Computed values

AlWNb₆ in Pm-3, No. 200, Cd at the Al position, 1 in 4 by r²SCAN => density of electronic states g(E) within roughly 0.4 eV on either side of the Fermi level 0.823 states/eV per atom
Hf₂CSi in P6₃/mmc, No. 194 by SOGGA => density of electronic states g(E) within roughly 0.4 eV on either side of the Fermi level 0.337 states/eV per atom
Al₆Ni₃Co₂Ru in Pmm2, No. 25, neutral missing Ni atom (next to 8 Al, 5 Ni and 1 Ru), 24-atom cell by HSE06 => density of electronic states g(E) within roughly 0.4 eV on either side of the Fermi level 0.259 states/eV per atom, spin polarization near the Fermi level 2.09 %
Sn₃TaTe₆Se₂ in Pm, No. 6 by LDA => density of electronic states g(E) within roughly 0.4 eV on either side of the Fermi level 0.480 states/eV per atom